Simulation summary

DFT (r2SCAN) run on 4H-SiC, F at the C position adjacent to a C-site vacancy, 4H polytype, charge +1, Cs symmetry, atom: the defect's F, with 1 Si as neighbours finished: largest eigenvalue of the on-site force-constant matrix (all other atoms held fixed) = 24.7 eV/Å², on-site force constant along the intermediate principal axis (all other atoms fixed) = 4.78 eV/Å², on-site IFC (softest axis, other atoms fixed) = 1.78 eV/Å²
DFT (r2SCAN) run on Si, F in an interstitial position adjacent to O in an interstitial position, charge +1, C1 but nearly Cs symmetry, atom: the defect's O, with 2 Si as neighbours finished: largest eigenvalue of the on-site force-constant matrix (all other atoms held fixed) = 52.0 eV/Å², on-site force constant along the intermediate principal axis (all other atoms fixed) = 10.1 eV/Å², on-site IFC (softest axis, other atoms fixed) = 2.48 eV/Å²
DFT (r2SCAN) run on α-quartz SiO2, Al at the Si position adjacent to As at the Si position, charge 0, C1 symmetry, atom: the defect's Al, with 4 O as neighbours finished: largest eigenvalue of the on-site force-constant matrix (all other atoms held fixed) = 34.8 eV/Å², on-site force constant along the intermediate principal axis (all other atoms fixed) = 34.5 eV/Å², on-site IFC (softest axis, other atoms fixed) = 23.2 eV/Å²